{"compound": "Ta6VRu", "space_group": "I4/mmm", "system": "Mo substituting for V, 1 in 4", "method": "PET-OMat-S (machine-learned potential)", "substitution energy [eV]": -0.46}
{"compound": "WV2IrO8", "space_group": "Imm2, orthorhombic", "system": "vanadium-site indium (In_V) (site 2 of 2), 1 in 6", "method": "HSE06", "substitution energy [eV]": 3.79}
{"compound": "ZrVGe", "space_group": "I4/mmm, tetragonal", "system": "vanadium-site titanium (Ti_V), 1 in 10", "method": "PBEsol", "substitution energy [eV]": -0.27}
{"compound": "ZrW2O8", "space_group": "Pmn2_1, orthorhombic", "system": "oxygen-site fluorine (F_O) (site 4 of 6), 1 in 32", "method": "vdW-DF-cx", "remark": "doubtful: it includes the strain energy of another functional's geometry", "substitution energy [eV]": 0.10}
{"compound": "PdPt2NiGe2", "space_group": "P3m1", "system": "Ir substituting for Pt (next to 4 Ge, 3 Pd and 3 Pt), 1 in 12", "method": "r²SCAN", "substitution energy [eV]": 0.44}
{"compound": "Ga2AlNP2", "space_group": "Cm", "system": "In substituting for Ga (site 1 of 4), 1 in 12", "method": "LDA", "remark": "doubtful: it includes the strain energy of another functional's geometry", "substitution energy [eV]": 0.30}
{"compound": "VS2", "space_group": "P63mc", "system": "Bi substituting for V, 1 in 8", "method": "r²SCAN+rVV10", "substitution energy [eV]": 3.79}
{"compound": "arsenopyrite-type IrN2", "system": "nitrogen-site arsenic (As_N) (site 1 of 2), 1 in 32", "method": "optB88-vdW", "remark": "doubtful: it includes the strain energy of another functional's geometry", "substitution energy [eV]": 2.19}
{"compound": "B6As5Sb", "space_group": "Pm", "system": "Si substituting for B (site 6 of 6), 1 in 24", "method": "MS0", "remark": "doubtful: it includes the strain energy of another functional's geometry", "substitution energy [eV]": 2.10}
{"compound": "CaSc2O4", "space_group": "I41/amd", "system": "S substituting for O, 1 in 16", "method": "PBEsol", "substitution energy [eV]": 3.20}
{"compound": "SnGe5", "space_group": "P6_3mc, hexagonal", "system": "germanium-site bismuth (Bi_Ge) (site 4 of 5), 1 in 40", "method": "HSE06", "remark": "doubtful: it includes the strain energy of another functional's geometry", "substitution energy [eV]": 0.96}
{"compound": "Ti2PdSi2", "space_group": "C2/m, monoclinic", "system": "silicon-site arsenic (As_Si) (next to 3 Pd, 1 Si and 5 Ti), 1 in 12", "method": "SG4", "substitution energy [eV]": 0.60}
{"compound": "Ru2B3", "space_group": "P63/mmc", "system": "Nb substituting for Ru, 1 in 16", "method": "PBEsol", "substitution energy [eV]": 0.42}
{"compound": "Cr23C6", "space_group": "Fm-3m, cubic", "system": "chromium-site gallium (Ga_Cr) (4-fold site), 1 in 23", "method": "mBEEF", "substitution energy [eV]": 0.03}
{"compound": "HfAuIn", "space_group": "P-6m2, hexagonal", "system": "indium-site magnesium (Mg_In), 1 in 12", "method": "r²SCAN", "remark": "doubtful: the cells may differ in a second way, such as a distortion that only some of them made, so their differences needn't come from the stated change", "substitution energy [eV]": 0.12}
{"compound": "NbMo2ReTe8", "space_group": "Pmm2, orthorhombic", "system": "tellurium-site selenium (Se_Te) (site 4 of 4), 1 in 32", "method": "r²SCAN-L", "remark": "doubtful: it includes the strain energy of another functional's geometry", "substitution energy [eV]": -0.54}